Calculated properties

| Compound | Space group | Case | Functional | Remark | Result |
|---|---|---|---|---|---|
| BaCdGa | P63/mmc | - | PET-OMAD-S (machine-learned potential) | - | shear modulus (Hill average) 12.63 GPa; Young's modulus (Hill average) 32.93 GPa; elastic constant C11 66.51 GPa; elastic constant C12 22.13 GPa; elastic constant C13 26.98 GPa; elastic constant C33 22.86 GPa |
| RaAlInTe$_{4}$ | I222 | -2.4% uniaxial strain along [100] | DFT-r2SCAN | without LO-TO splitting | top optical phonon 312 cm⁻¹ |
| AgSbF$_{4}$ | P4/mmm | - | DFT-PBEsol | without LO-TO splitting | top optical phonon 366 cm⁻¹ |
| Cu$_{2}$In | Cmcm | at 8 GPa | DFT-HSE06 | - | computed band gap 0.0 eV |